r2SCAN meta-GGA run on Ag2Ge4Sb5As (Cm) finished: mean distance from the Ag site to its 4 nearest neighbours = 2.676 Å
r2SCAN meta-GGA run on AgCrSe₄ (No. 10) finished: mean distance from the Ag site to its 4 nearest neighbours = 2.530 Å